Calculated properties

PBEsol+D3 run on trigonal ordered Na₀.₅Li₀.₅S in P3m1, no. 156, under biaxial strain of +1% in the (0001) plane finished: strain energy = 0.984 meV/atom, mean in-plane normal stress in the tension-positive convention = 0.829 GPa
PET-OMat-S (machine-learned potential) run on WAsBr, isolated sheet, in-plane ε_xx = ε_yy = -1% finished: strain energy = 1.738 meV/atom, avg. in-plane σ_2D (tension > 0) = -0.825 N/m
PBE+D3(BJ) run on orthorhombic Mo₃ReS₈ in Pmm2, no. 25, under biaxial strain of -4.5% in the (010) plane finished: strain energy = 58.18 meV/atom, mean in-plane normal stress in the tension-positive convention = -12.84 GPa
DFT (PBEsol) run on tetragonal TiSi₃O₈ in P4̄m2, no. 115, uniaxial strain ∥ [001]: +2% finished: strain energy = 1.508 meV/atom, longitudinal stress in uniaxial tension (+) or compression (−) = 1.368 GPa
PET-OMAD-S (machine-learned potential) run on SnO2 in C2, +2% biaxial strain in the (001) plane, other dimensions held finished: strain energy = 2.883 meV/atom, mean in-plane normal stress in the tension-positive convention = 0.867 GPa
DFT (r2SCAN) run on orthorhombic ordered Ge₀.₆₂₅Si₀.₃₇₅ in Pmm2, no. 25, uniaxial strain ∥ [100]: +1.5% finished: strain energy = 2.203 meV/atom, longitudinal stress in uniaxial tension (+) or compression (−) = 2.268 GPa
DFT (PBEsol) run on SnGeSeS3 in P1, -1.5% uniaxial strain along [001] finished: strain energy = 0.655 meV/atom, longitudinal stress in uniaxial tension (+) or compression (−) = -0.463 GPa
GFN1-xTB (tight binding) run on monoclinic Ga₅AlAs₆ in Cm, no. 8, biaxially strained by +1% in the (001) plane, cell otherwise fixed finished: strain energy = 1.824 meV/atom, mean in-plane normal stress in the tension-positive convention = 1.220 GPa